DFT results

According to B2GP-PLYP-D3(BJ)//ωB97X-D3(BJ), the gas-phase dissociative ionization e⁻ + SnMe(NH2)2 → SnMe(NH2) + NH2⁺ + 2 e⁻ (remark: not checked against measurements) has a thermodynamic threshold energy at 0 K of 12.62 eV.

At the B2GP-PLYP-D3(BJ)//ωB97X-D3(BJ) level, the process MnH(CO)₂(g) + e⁻ → Mn(CO)₂(g) + H⁺(g) + 2e⁻ (remark: not checked against measurements; a ground state's spin is unsure; spin-contaminated) shows a thermodynamic threshold energy at 0 K of 15.60 eV.

According to B2GP-PLYP-D3(BJ)//ωB97X-D3(BJ), the gas-phase dissociative ionization e⁻ + Al(NMe3) → Al⁺ + NMe3 + 2 e⁻ (remark: not checked against measurements) has a thermodynamic threshold energy at 0 K of 6.53 eV.

According to r²SCAN-D4//ωB97X-D3(BJ), the gas-phase ion-pair formation e⁻ + Sn(nBu)Cl2 → Sn(nBu)Cl⁺ + Cl⁻ + e⁻ (remark: not checked against measurements) has a thermodynamic threshold energy at 0 K of 6.88 eV.

At the B2GP-PLYP-D3(BJ)//ωB97X-D3(BJ) level, the gas-phase dissociative ionization e⁻ + ZrCl3(StBu) → ZrCl3⁺ + StBu + 2 e⁻ (remark: not checked against measurements) shows a thermodynamic threshold energy at 0 K of 11.62 eV.

At the ωB97M-V//ωB97X-D3(BJ) level, the gas-phase ion-pair formation e⁻ + MoO2(OMe) → MoO2⁻ + OCH3⁺ (rearranged) + e⁻ (remark: not checked against measurements) shows a thermodynamic threshold energy at 0 K of 9.46 eV.

At the r²SCAN-D4//ωB97X-D3(BJ) level, the dissociative attachment of a free electron to SiHFClBr (gas phase, products SiHClBr⁻ and F) (remark: not checked against measurements) shows a thermodynamic threshold energy at 0 K of 4.15 eV.

According to ωB97M-V//ωB97X-D3(BJ), dissociative electron attachment to gas-phase HfS₂ yielding S⁻ and HfS (remark: not checked against measurements) has a thermodynamic threshold energy at 0 K of 2.32 eV.

At the ωB97M-V//ωB97X-D3(BJ) level, the gas-phase dissociative electron attachment e⁻ + Mg(NH2)(NEt2) → Mg(NH2) + NEt2⁻ (remark: not checked against measurements) shows a thermodynamic threshold energy at 0 K of 2.44 eV.

At the PBE0-D3(BJ)//ωB97X-D3(BJ) level, the gas-phase dissociative ionization e⁻ + CuCp(NCMe) → Cu(NCMe)⁺ + Cp + 2 e⁻ (NCMe: acetonitrile) (remark: not checked against measurements) shows a thermodynamic threshold energy at 0 K of 8.90 eV.

At the CCSD(T)//ωB97X-D3(BJ) level, the gas-phase dissociative electron attachment e⁻ + TeCl2 → TeCl + Cl⁻ (remark: not checked against measurements) shows a thermodynamic threshold energy at 0 K of -1.02 eV.

According to CCSD(T)//ωB97X-D3(BJ), the electron-induced heterolytic cleavage WOBr → WBr⁺ + O⁻ in the gas phase (remark: not checked against measurements; some of this molecule's thresholds have a large triples correction) has a thermodynamic threshold energy at 0 K of 13.99 eV.

At the PBE0-D3(BJ)//ωB97X-D3(BJ) level, the SbF₂⁺ + Br + 2e⁻ channel in electron ionization of gaseous SbF₂Br (remark: not checked against measurements) shows a thermodynamic threshold energy at 0 K of 11.76 eV.

At the r²SCAN-D4//ωB97X-D3(BJ) level, the gas-phase dissociative ionization e⁻ + RhMeCl → RhMe + Cl⁺ + 2 e⁻ (remark: not checked against measurements; a ground state's spin is unsure) shows a thermodynamic threshold energy at 0 K of 16.49 eV.

According to PBE0-D3(BJ)//ωB97X-D3(BJ), the TeOBr⁺ + O + 2e⁻ channel in electron ionization of gaseous TeO₂Br (remark: not checked against measurements) has a thermodynamic threshold energy at 0 K of 11.44 eV.

According to r²SCAN-D4//ωB97X-D3(BJ), the gas-phase dissociative electron attachment e⁻ + CF3CH2OH → OCH2CF3 + H⁻ (parent molecule: 2,2,2-trifluoroethanol) (remark: not checked against measurements) has a thermodynamic threshold energy at 0 K of 3.59 eV.

According to B2GP-PLYP-D3(BJ)//ωB97X-D3(BJ), the gas-phase ion-pair formation e⁻ + VOF3 → VOF2⁺ + F⁻ + e⁻ (remark: not checked against measurements) has a thermodynamic threshold energy at 0 K of 11.73 eV.

According to r²SCAN-D4//ωB97X-D3(BJ), the gas-phase dissociative ionization e⁻ + n-C4H10 → CH3CHCH2CH3 + H⁺ + 2 e⁻ (parent molecule: butane) has a thermodynamic threshold energy at 0 K of 17.50 eV.

At the PBE0-D3(BJ)//ωB97X-D3(BJ) level, the gas-phase dissociative electron attachment e⁻ + SbH2Ph → SbH2 + Ph⁻ (remark: not checked against measurements) shows a thermodynamic threshold energy at 0 K of 1.83 eV.

At the r²SCAN-D4//ωB97X-D3(BJ) level, the dissociative attachment of a free electron to AlCl₂ (gas phase, products AlCl⁻ and Cl) (remark: not checked against measurements) shows a thermodynamic threshold energy at 0 K of 3.01 eV.

At the r²SCAN-D4//ωB97X-D3(BJ) level, the gas-phase dissociative ionization e⁻ + Rh(acac)3 → Rh(acac)2 + acac⁺ (rearranged) + 2 e⁻ (acac: acetylacetonato) (remark: not checked against measurements) shows a thermodynamic threshold energy at 0 K of 11.65 eV.

At the B2GP-PLYP-D3(BJ)//ωB97X-D3(BJ) level, the ionizing electron–MnI(CO)₂ collision in the gas phase that yields the MnI(CO) cation, a neutral CO fragment and 2 free electrons (remark: not checked against measurements; spin-contaminated) shows a thermodynamic threshold energy at 0 K of 7.46 eV.

At the PBE0-D3(BJ)//ωB97X-D3(BJ) level, the gas-phase ion-pair formation e⁻ + WF5(SMe) → WF4(SMe)⁺ + F⁻ + e⁻ (remark: not checked against measurements) shows a thermodynamic threshold energy at 0 K of 9.27 eV.

At the ωB97M-V//ωB97X-D3(BJ) level, the gas-phase dissociative electron attachment e⁻ + AlH(OMe) → Al(OMe) + H⁻ (remark: not checked against measurements) shows a thermodynamic threshold energy at 0 K of 0.52 eV.

According to ωB97M-V//ωB97X-D3(BJ), the ZrF₃⁺ + F + 2e⁻ channel in electron ionization of gaseous ZrF₄ (remark: not checked against measurements) has a thermodynamic threshold energy at 0 K of 14.59 eV.

According to r²SCAN-D4//ωB97X-D3(BJ), the gas-phase ion-pair formation e⁻ + InH2(OSiMe3) → InH2⁺ + OSiMe3⁻ + e⁻ (remark: not checked against measurements) has a thermodynamic threshold energy at 0 K of 7.94 eV.

According to r²SCAN-D4//ωB97X-D3(BJ), the gas-phase dissociative electron attachment e⁻ + GaMe2(hfac) → GaMe(hfac) + CH3⁻ (hfac: hexafluoroacetylacetonato) (remark: not checked against measurements) has a thermodynamic threshold energy at 0 K of 2.89 eV.

According to CCSD(T)//ωB97X-D3(BJ), the fragmentation of an isolated CF₂ClCF₂Cl molecule into CF₂Cl⁻ and CF₂Cl upon electron attachment (parent molecule: 1,2-dichlorotetrafluoroethane) (remark: not checked against measurements) has a thermodynamic threshold energy at 0 K of 1.80 eV.

At the PBE0-D3(BJ)//ωB97X-D3(BJ) level, the gas-phase dissociative electron attachment e⁻ + dmp → (CH3)2NCH2CH2⁻ + CH2 (parent molecule: 3-dimethylaminopropyl radical) (remark: not checked against measurements) shows a thermodynamic threshold energy at 0 K of 4.09 eV.

At the B2GP-PLYP-D3(BJ)//ωB97X-D3(BJ) level, the gas-phase dissociative electron attachment e⁻ + MoO(NMe2)2 → Mo(NMe2)2⁻ + O (remark: not checked against measurements; spin-contaminated) shows a thermodynamic threshold energy at 0 K of 6.68 eV.

At the B2GP-PLYP-D3(BJ)//ωB97X-D3(BJ) level, the gas-phase dissociative ionization e⁻ + AsH(OMe) → AsH + OCH3⁺ (rearranged) + 2 e⁻ (remark: not checked against measurements) shows a thermodynamic threshold energy at 0 K of 9.98 eV.

According to r²SCAN-D4//ωB97X-D3(BJ), neutral pyridine loss from gaseous BF₃(py) upon electron attachment to give BF₃⁻ (py: pyridine) (remark: not checked against measurements) has a thermodynamic threshold energy at 0 K of 1.43 eV.